First-principles data

Within r2SCAN, Nb4TiC3 (P63/mmc) is found to have a formation energy per atom of -0.57 eV atom⁻¹.